Computed values

We ran r2SCAN ΔSCF on r2SCAN+rVV10 geometries on a C atom (in C2H6Al; bonded to 3 H and Al; one of 2 alike) of reacted AlMe3 (split into C2H6Al (on O) and CH3 (on Al)) on Al₂O₃ (amorphous, 7.2 surface OH per nm²) (areal coverage of 0.90 per square nanometer) (remark: its lab check passed, but had no case like this; one small patch, and a learned potential made the glass; the surface is metastable, as it has a lower form; other products may be lower) and found that its C 1s core-electron binding energy (CEBE) from the adsorbate-free substrate's vacuum level on a scale anchored to one measured line is 288.02 eV.
We ran r2SCAN ΔSCF on r2SCAN+rVV10 geometries on a C atom (in C10H23MoN3; bonded to 3 H and C; one of 6 alike) of the adsorbed product of the step O-Mo(NtBu)2(NMe2)* + O → O-Mo(NtBu)2(NMeCH2)* + OH (earlier: Mo(NtBu)2(NMe2)2 binds at O-H and loses NMe2 as HNMe2) on SiO₂(101) (α-cristobalite, single SiOH: 4.9 nm⁻²) (areal coverage of 0.61 per square nanometer) (remark: its lab check passed, but had no case like this; the product may have lower forms) and found that its C 1s core-electron binding energy (CEBE) from the adsorbate-free substrate's vacuum level on a scale anchored to one measured line is 289.91 eV.
When a C atom (bonded to 2 O and C, and to Mo of the surface) of intact adsorbed acetic acid on bare Mo(110) (coverage 0.89 per nm²) is calculated with RPBE ΔSCF on r2SCAN+rVV10 geometries, the Fermi-referenced C 1s XPS binding energy calibrated to a single measured peak is 286.56 eV.
We ran PBEsol ΔSCF on r2SCAN+rVV10 geometries on a C atom (in C12H14Hf; bonded to H, 2 C and Hf; one of 8 alike) of the adsorbed product of the step O-H* + O-Hf(MeCp)2(OMe)* → (O)2Hf(MeCp)2* + MeOH (earlier: Hf(MeCp)2Me(OMe) binds at O-H and loses Me as CH4) on hydroxylated monoclinic HfO₂(-111) surface (2.3 terminal OH/nm², 2.3 bridging OH/nm²) (areal coverage of 0.76 per square nanometer) (remark: its lab check passed, but had no case like this; the product may have lower forms) and found that its C 1s core-electron binding energy (CEBE) from the adsorbate-free substrate's vacuum level on a scale anchored to one measured line is 289.68 eV.